r2SCAN predicts that lithium silicide (Li9Si4) (#194) (lattice fixed to that of Li9Ge4) has a theoretical E_gap of 0.00 eV.

HSE06@PBE predicts that Al2AsGa2P3 (#38) (+3.6% shear deformation between [001] and [010]) has a theoretical E_gap of 1.89 eV.

HSE06@PBE predicts that magnesium zinc oxide (MgZnO2) (#166) (+2% isotropic strain within the (0001) plane) has a theoretical E_gap of 4.28 eV. As measured, Mg0.5Zn0.5O (alloy) has a band gap of 4.5 eV (film, metastable solid solution).

r2SCAN predicts that ZnN4H8Br2 (C2/m) (+2% biaxial strain in the (001) plane, other dimensions held) has a theoretical E_gap of 4.89 eV.